Calculated properties

Task: estimate the LAK on r2SCAN geometries result for an H atom (neighbours Ga at 1.74 Å (which has 4 O), In at 1.92 Å (5 O); nearest O at 2.59 and 2.65 Å) at an O vacancy holding one H (charge +1; as H on metal; the missing O was bonded to 2 In and 2 Ga; nearest metals In at 2.1 Å, Ga at 2.2 Å, Ga at 2.4 Å, In at 2.5 Å and Zn at 2.9 Å) in amorphous indium gallium zinc oxide with an atomic ratio of In:Ga:Zn = 2:3:1 (remark: such values missed their lab check, which had only other elements; a learned potential made the glass).
Answer: quadrupole coupling C_Q of ²H 0.049 MHz and field-gradient asymmetry η 0.53

Task: estimate the r2SCAN meta-GGA result for an H atom (neighbours Zn at 1.67 Å (which has 3 O), Zn at 1.70 Å (2 O); nearest O at 2.58 and 2.75 Å) at an O vacancy holding one H (charge -1; as H on metal; the missing O was bonded to 1 Ga and 3 Zn; nearest metals Zn at 1.5 Å, Ga at 1.7 Å, Zn at 2.0 Å, Zn at 2.3 Å and Ga at 3.4 Å) in amorphous indium gallium zinc oxide with an atomic ratio of In:Ga:Zn = 1:3:6 (remark: such values missed their lab check, which had only other elements; a learned potential made the glass; metals trap two of the electrons, and in HSE06 such forms are almost never as stable as charge +1).
Answer: quadrupole coupling C_Q of ²H 0.057 MHz and field-gradient asymmetry η 0.41

Task: estimate the HSE06 on r2SCAN geometries result for an H atom (neighbours In at 1.78 Å (which has 4 O); nearest O at 2.85 and 2.88 Å) at an O vacancy holding one H (charge -1; as H on metal; the missing O was bonded to 2 In and 2 Ga; nearest metals Ga at 2.3 Å, In at 2.3 Å, Ga at 2.5 Å, In at 2.7 Å and Ga at 2.8 Å) in amorphous indium-gallium oxide (1:1 In:Ga) (remark: such values missed their lab check, which had only other elements; a learned potential made the glass; it may ionize in a larger cell; metals trap two of the electrons, and in HSE06 such forms are almost never as stable as charge +1).
Answer: quadrupole coupling C_Q of ²H 0.055 MHz and field-gradient asymmetry η 0.07

Q: What does r2SCAN meta-GGA give for an H atom (of a hydroxyl; nearest O at 1.033 and 1.46 Å; its O has Ga at 1.99 Å (which has 3 O), Zn at 2.01 Å (4 O), Zn at 2.08 Å (4 O)) at interstitial H (charge -1; as a hydroxyl; nearest metals Ga at 2.4 Å, Zn at 2.5 Å, Zn at 2.5 Å, Zn at 2.7 Å and Zn at 2.7 Å) in amorphous gallium-zinc oxide (1:2 Ga:Zn) (remark: such values missed their lab check, which had only other elements; a learned potential made the glass; metals trap two of the electrons, and in HSE06 such forms are almost never as stable as charge +1; includes a lasting rearrangement of the glass)?
A: The quadrupole coupling C_Q of ²H is 0.130 MHz and the field-gradient asymmetry η is 0.09.

Q: What does LAK on r2SCAN geometries give for an H atom (neighbours Zn at 1.59 Å (which has 3 O); nearest O at 2.62 and 2.79 Å; H at 1.83 Å) at two interstitial H from a split H2 (charge 0; as one H on metal and a hydroxyl; the metals nearest to either H are Zn at 1.6 Å, Ga at 2.4 Å, Zn at 2.5 Å, Ga at 2.6 Å and Zn at 2.7 Å) in a-InGaZnO4 (low density, 5.53 g/cc) (remark: such values missed their lab check, which had only other elements; a learned potential made the glass)?
A: The quadrupole coupling C_Q of ²H is 0.062 MHz and the field-gradient asymmetry η is 0.13.

Task: estimate the LAK on r2SCAN geometries result for an H atom (neighbours In at 1.77 Å (which has 5 O), In at 1.90 Å (5 O); nearest O at 2.20 and 2.55 Å) at interstitial H (charge -1; as H on metal; nearest metals In at 1.8 Å, In at 1.9 Å, In at 2.8 Å, Ga at 3.1 Å and In at 3.5 Å) in amorphous indium gallium zinc oxide with an atomic ratio of In:Ga:Zn = 5:1:6 (remark: such values missed their lab check, which had only other elements; a learned potential made the glass; usually not the lowest form at this charge; includes a lasting rearrangement of the glass).
Answer: quadrupole coupling C_Q of ²H 0.068 MHz and field-gradient asymmetry η 0.31

Task: estimate the r2SCAN meta-GGA result for an H atom (neighbours Zn at 1.74 Å (which has 3 O), In at 2.17 Å (4 O), In at 2.36 Å (5 O); nearest O at 2.69 and 2.69 Å) at interstitial H (charge -1; as H on metal; nearest metals Zn at 1.7 Å, In at 2.2 Å, In at 2.4 Å, Zn at 3.1 Å and In at 3.1 Å) in amorphous indium-zinc oxide (5:1 In:Zn) (remark: such values missed their lab check, which had only other elements; a learned potential made the glass; usually not the lowest form at this charge; includes a lasting rearrangement of the glass).
Answer: quadrupole coupling C_Q of ²H 0.028 MHz and field-gradient asymmetry η 0.54

Task: estimate the HSE06 on r2SCAN geometries result for an H atom (neighbours Ga at 1.60 Å (which has 3 O), Ga at 1.94 Å (4 O); nearest O at 2.40 and 2.60 Å) at an O vacancy with two H 3.4 and 5.8 Å away (charge +2; as one H on metal and a hydroxyl; the missing O was bonded to 2 Ga and 1 Zn; the metals nearest to the vacant site are Ga at 1.7 Å, Ga at 2.0 Å, Zn at 2.2 Å, Ga at 3.3 Å and Zn at 3.4 Å) in amorphous gallium-zinc oxide (2:1 Ga:Zn) (remark: such values missed their lab check, which had only other elements; a learned potential made the glass; includes a lasting rearrangement of the glass).
Answer: quadrupole coupling C_Q of ²H 0.065 MHz and field-gradient asymmetry η 0.36